Simulation summary

When a Cl atom (bonded to Al, and to Ta of the surface) of intact adsorbed AlMe2Cl on distorted form of the adsorbate-free c-TaN(100) surface (coverage 0.65 per nm²) is calculated with r2SCAN ΔSCF on r2SCAN+rVV10 geometries (remark: not checked against measurements; the thin slab distorts; the surface is metastable, as it has a lower form; the slab is probably too thin, so it may be 0.4 eV off), the core-level Cl 2p3/2 binding-energy shift (relative to Cl bonded to Al in gaseous AlMe2Cl, after adding the adsorbate-free surface's work function) is -1.79 eV, the initial-state part of the Cl 2p3/2 shift (relative to Cl bonded to Al in gaseous AlMe2Cl, after adding the adsorbate-free surface's work function) is 0.50 eV and the final-state (screening) part of the Cl 2p3/2 shift (relative to Cl bonded to Al in gaseous AlMe2Cl, after adding the adsorbate-free surface's work function) is -2.29 eV. When one H2S molecule on free-standing monolayer h-BN with a triangular 16-atom hole (ten B and six N) whose 12 rim atoms are replaced by O (the relaxed defect's two sides differ, and one is called the upper) is calculated with RPBE-D3(0) on r2SCAN+rVV10 geometries (remark: r2SCAN+rVV10 missed its lab check on the few such cases measured), the upper-side physisorption binding energy, negative if binding is favourable is -0.259 eV. When an ordered monolayer of the thiol C11H24S (R-SH → RS* + ½ H2, R = undecyl) on uncoated NiAl(110) substrate is calculated with BEEF-vdW on rev-vdW-DF2 geometries (remark: not checked against measurements; a small difference, which magnifies errors), the differential reaction energy per molecule from 3.46 to 4.33 molecules/nm² (negative = favorable) is -0.4 eV. We ran HSE06 ΔSCF on r2SCAN+rVV10 geometries on an F atom (in C4F6; bonded to C; F-C 1.31 Å; one of 3 alike) of reacted hexafluorobutadiene (inserted into a surface Ge-Si bond) on Si0.5Ge0.5(100), with OH on each dimer's Si and H on its Ge, on alternate sides of the row (coverage 0.82 per nm²) (remark: its lab check passed, but had no case like this; one random arrangement of the alloy; other products may be lower; less sure, as electrons probably drifted into a level that the hole pulls down) and found that its F 1s binding energy (referenced to the vacuum level of the adsorbate-free surface, calibrated to one measured line) is 693.05 eV. When an N atom (in C4H12NSi; bonded to 2 C and Si, and to Si of the surface) of reacted SiH2(NEt2)2 (split into C4H12NSi (on Si) and C4H10N (on Si)) on bare Si(100) in the p(2×2) buckled-dimer reconstruction (coverage 0.42 per nm²) is calculated with r2SCAN on r2SCAN+rVV10 geometries (remark: other products may be lower), the ground-state q_Bader(N) is -1.61 e, the QTAIM charge of N in the presence of the core hole, including the hole's charge is -1.38 e and the adsorbate's uptake of Bader electrons in response to core ionisation (overstates the charge transfer) is 0.43. We ran HISS on Hf substituting for Si near the interface between HfO2 and Si(001) (2.7 Å into the Si from interface 2, the lower (001) face of Si against HfO2, at a site bonded to 4 Si, Fermi level at the VBM of Si, against hcp Hf and Si) (remark: one site in one model; includes a wider rearrangement of the stack; its depth differs with its charge; a hybrid's energy for a metal is a doubtful reference; not checked against measurements) and found that its ΔEf, charge state +2 is 2.37 eV. We ran rev-vdW-DF2 on the reaction Mo(N(CH3)2)4* → Mo(CH3NCH2)(N(CH3)2)3* + H* on Mo(321) precovered with 10.8 NH per nm² (1.67 nm² cell) and found that its C–H distance in the transition state, breaking bond is 1.53 Å, its TS imaginary mode frequency with a frozen slab (absolute value) is 1011 1/cm, its q_ads(TS), net Bader charge is -0.29 e and its zero-point energy contribution to the forward activation barrier is -0.14 eV. We ran r²SCAN on the complex formed by a substitutional F impurity at the N site and a substitutional In impurity at the Ga site in wurtzite gallium(III) nitride (charge +2) (remark: such values missed their lab check, which had only other elements) and found that its initial-state Ga 2p core-level binding-energy shift relative to the perfect crystal, averaged over 2 atoms 2.7 Å from the defect center is 1.56 eV, its initial-state Ga 2p BE shift vs. pristine bulk (one atom, 2.8 Å from defect center) is 1.54 eV, its initial-state Ga 2p core-level binding-energy shift relative to the perfect crystal, averaged over 2 atoms 3.8 Å from the defect center is 0.61 eV and its initial-state Ga 2p core-level binding-energy shift relative to the perfect crystal, averaged over 2 atoms 4.1 Å from the defect center is 0.61 eV. We ran GGA-PBEsol on the band of the Si-O stretch of O bonded to Hf and Si (mixed with the C-C stretch of CH3 bonded to C; the higher in wavenumber of 2 such; one mode per cell) at the reacting site before the step (O)2Hf(NEtMe)2* + H2O → (O)2Hf(NEtMe)(OH)* + HNEtMe (earlier: Hf(NEtMe)4 binds at O-H and loses NEtMe as HNEtMe, then the grafted group loses NEtMe as HNEtMe to another O-H) on amorphous SiO2 slab bearing 4.1 OH per square nanometer of surface (1.5 nm² cell) (remark: not checked against measurements; one small patch, and a learned potential made the glass) and found that its integrated IR absorption intensity per cell, polarised along the surface normal is 25 km/mol. We ran PBEsol ΔSCF on r2SCAN+rVV10 geometries on a Zr atom (in Cl3Zr; bonded to 3 Cl, and to 2 O of the surface) of the adsorbed product of the step O-H* + ZrCl4 → O-ZrCl3* + HCl on Ge(100)-(2×1) with every dimer capped by one OH and one H, the OH groups aligned on one side of the row (coverage 0.78 per nm²) (remark: not checked against measurements; the product may have lower forms; less sure, as electrons probably drifted into a level that the hole pulls down; less sure for a transition metal in a compound) and found that its ΔBE(Zr 3d5/2) vs. gas-phase ZrCl4 (reference Zr bonded to 4 Cl) is -2.89 eV. When V migration by the vacancy mechanism in Nb2N (P-31m) (on Nb's site, paired with a vacancy of Nb, rich limits set by the pure elements or spontaneous vacancies, ignoring other compounds) is calculated with RPBE on r2SCAN geometries (remark: the same calculation in r2SCAN missed its lab check; diffusion in real samples may be far faster), the Nb-rich activation energy for diffusion via equilibrium vacancies is 5.40 eV and the N-rich activation energy for diffusion via equilibrium vacancies is 4.18 eV. When the gas-phase protolysis SiH2I2 + PH3 → PH2SiHI2 + H2 is calculated with PW6B95-D3(BJ)//ωB97X-D3(BJ) (remark: the same calculation in ωB97M-V missed its lab check on activation energies), the enthalpy barrier at 298 K with respect to the free reactants on the singlet potential energy surface is 210.4 kJ/mol.